| compound | space group | system | theory | remark | lowest principal value of the saddle's elastic dipole less the ground state's orientation average (positive if it expands the crystal) [eV] | middle principal value of the saddle's elastic dipole less the ground state's orientation average (positive if it expands the crystal) [eV] | highest principal value of the saddle's elastic dipole less the ground state's orientation average (positive if it expands the crystal) [eV] |
|---|---|---|---|---|---|---|---|
| C-type Y2O3 | - | interstitial vanadium diffusion, path: the lowest for long-range travel, charge +2 | HSE06 | the supercell may bias an open shell's anisotropy; not checked against measurements | -4.2 | 7.2 | 10.4 |
| Ag | - | diffusion of the Ga_Ag-V_Ag complex, path: the lowest for long-range travel | r2SCAN | the same calculation in PBEsol missed its lab check | -0.1 | 0.4 | 4.6 |
| GaP | - | Ca_i diffusion, path: the lowest for long-range travel, charge +2 | PBEsol | not checked against measurements | -7.0 | 8.3 | 8.3 |
| rhombohedral perovskite LaAlO3 | - | diffusion of the S_O-V_O complex, path: the lowest for long-range travel, charge +2 | r2SCAN | rough, as the host's stress is far from linear; a rival form or path lies close; an unconfirmed saddle; not checked against measurements | -13.0 | 7.7 | 13.5 |
| MgO | - | diffusion of the C_O-V_O complex, path: the lowest for long-range travel, charge -2 | HSE06 | a rival form or path lies close; not checked against measurements | -0.4 | 3.5 | 23.0 |
| theta-TaN | P-6m2 | diffusion of the P_N-V_N complex, path: the lowest for long-range travel within one plane | PBEsol | a rival form or path lies close; a doubtful electronic state; not checked against measurements | -2.2 | -1.4 | 10.2 |
| cassiterite (SnO2) | - | Au_i diffusion, path: the lowest for long-range travel along one line, charge +3 | PBEsol | not checked against measurements | -3.3 | 0.4 | 0.4 |
| α-quartz GeO2 | P3121 | Ga migration by the interstitial mechanism, path: the lowest for long-range travel along one line, charge +3 | PBEsol | a rival form or path lies close; not checked against measurements | -2.4 | -1.8 | 2.2 |
| rock-salt TaC | Fm-3m | diffusion of the N_C-V_C complex, path: the lowest for long-range travel | PBEsol | a rival form or path lies close; not checked against measurements | 3.8 | 10.5 | 23.8 |
| cubic BN | - | S_i diffusion, path: the lowest for long-range travel, charge +2 | PBEsol | a change of spin could lower the barrier; a rival form or path lies close; not checked against measurements | -15.7 | 4.9 | 6.0 |
| sinoite (Si2N2O) | - | K_i diffusion, path: the lowest for long-range travel along one line, charge +1 | r2SCAN | not checked against measurements | -5.2 | -0.7 | 8.3 |
| monoclinic ZrO2 | P21/c | Fe migration by the interstitial mechanism, path: the lowest for long-range travel along one line, charge +3 | HSE06 | a change of spin could lower the barrier; a rival form or path lies close; the supercell may bias an open shell's anisotropy; not checked against measurements | -0.3 | 7.7 | 19.5 |